{"compound": "ScPtPd2", "space_group": "P4/mmm", "method": "LDA", "density of states within about 0.2 eV of the Fermi energy [states/eV per atom]": 0.731, "average vF [10⁵ m/s]": 3.601}
{"compound": "Al3AsSb2", "space_group": "P-3m1", "method": "OFR2", "density of states within about 0.2 eV of the Fermi energy [states/eV per atom]": 0.403}
{"compound": "FeGa", "space_group": "Pm-3m", "system": "lattice parameters set to FeAl values", "method": "LDA", "density of states within about 0.2 eV of the Fermi energy [states/eV per atom]": 1.110, "average vF [10⁵ m/s]": 2.996, "spin polarization near the Fermi level [%]": -68.18, "largest local magnetic moment (spin contribution) [μ_B]": 0.641}
{"compound": "MoGeSi", "space_group": "P4/mmm", "method": "LAK", "density of states within about 0.2 eV of the Fermi energy [states/eV per atom]": 0.079}
{"compound": "ordered Ba0.5Ca0.5Mg", "space_group": "P4/mmm", "method": "PBEsol", "density of states within about 0.2 eV of the Fermi energy [states/eV per atom]": 0.908, "average vF [10⁵ m/s]": 3.835}
{"compound": "B1 columbium carbide", "system": "under biaxial strain of +2% in the (110) plane, other dimensions fixed", "method": "PBEsol", "density of states within about 0.2 eV of the Fermi energy [states/eV per atom]": 0.377, "average vF [10⁵ m/s]": 7.850, "orientationally averaged unscreened plasma frequency [eV]": 7.320, "product of resistivity and electron mean free path, averaged over directions [10⁻¹⁶ Ω m²]": 7.335, "ΔE vs. the undeformed cell [meV atom⁻¹]": 20.12, "mean in-plane stress (negative in compression) [GPa]": 13.92}
{"compound": "ordered W0.75Mo0.25", "space_group": "Pmm2", "method": "LDA", "remark": "doubtful", "density of states within about 0.2 eV of the Fermi energy [states/eV per atom]": 0.370}
{"compound": "Ti2W", "space_group": "I4/mmm", "system": "-3% (001) biaxial strain", "method": "PBEsol", "density of states within about 0.2 eV of the Fermi energy [states/eV per atom]": 1.623, "average vF [10⁵ m/s]": 2.883, "ΔE vs. the undeformed cell [meV atom⁻¹]": 21.43, "mean in-plane stress (negative in compression) [GPa]": -7.685}